Computed values

Crystal  Space group  Functional  Result
B4PAsSb2  No. 160  r2SCAN meta-GGA  density 5.303 g/cm³; mean distance to the nearest neighbour 2.088 Å; lattice constant a 3.516 Å; lattice constant c 34.44 Å; mean distance from the B site to its 4 nearest neighbours 2.155 Å
PtCu2Ga  No. 123  DFT-LDA  density of states within about 0.2 eV of the Fermi level 0.405 states/eV per atom; mean Fermi velocity 6.571 10⁵ m/s
Ga4PNSb2  No. 38  r²SCAN+SOC  volume 21.6 Å³ per atom
ZnMoN2  No. 194  GLLB-SC  hole mass (harmonic mean over directions) 0.759 m_e